Calculations on an O atom (bonded to 3 In; 2.84 Å from the defect) at interstitial H (charge -1; as H on metal; nearest metals In at 1.8 Å, In at 1.9 Å, In at 2.6 Å, Zn at 3.2 Å and In at 3.6 Å) in amorphous InGaZnO<sub>4</sub> generated with a cooling rate of 270 K/ps with LAK on r2SCAN geometries (remark: such values missed their lab check; a learned potential made the glass; usually not the lowest form at this charge) yield a quadrupole coupling C_Q of ¹⁷O of 3.92 MHz.